formula & space group & system & theory & result \\
\hline
Ti5MoGa2H2 & P4/mmm & - & r²SCAN & ΔE_f -0.41 eV atom⁻¹ \\
RuAsP & #31 & temperature: 300 & r²SCAN & lattice thermal conductivity along [001] at 300 K obtained by solving the BTE with r2SCAN force constants 33.12 W/m·K; r2SCAN gain in phonon thermal conductivity at 300 K with all elements monoisotopic 5.4 % \\
Ta5Nb3O12 & #148 & (12-38) surface & r²SCAN & surface energy γ 1.42 J/m² \\
Y2Se3 & #71 & non-spin-polarized & r²SCAN & cell volume per atom 29.4 Å3/atom \\
BeGaNS & #156 & - & r²SCAN & cell volume per atom 12.7 Å3/atom \\
Pd5GeSb & P4/mmm & (312) surface & r2SCAN+rVV10 & surface energy γ 1.61 J/m² \\
Na7Ca2Pd & #129 & - & r²SCAN & ΔE_f -0.14 eV atom⁻¹ \\
AgHg2PO4 & Pbam & - & r²SCAN & shear modulus of elasticity 26 GPa; Young's modulus E 69 GPa \\
Hf2(BO4)(PO4) & #119 & (100) surface & r²SCAN & IP 7.05 eV \\
FrPbAt3 & #167 & (20-25) surface & r2SCAN+rVV10 & surface energy γ 0.23 J/m² \\
MgGeN2 & Pmc21 & - & r²SCAN & ΔE_f -0.70 eV atom⁻¹ \\
Mg4SiN4 & Cmcm & (310) surface & r²SCAN & surface energy γ 1.11 J/m² \\